| crystal | space group | method | calculated widest gap near the Fermi level [eV] | calculated gap between filled and empty levels [eV] |
|---|---|---|---|---|
| MgCd2ZnTe4 | No. 1 | PBE0@PBE | 2.457 | 2.457 |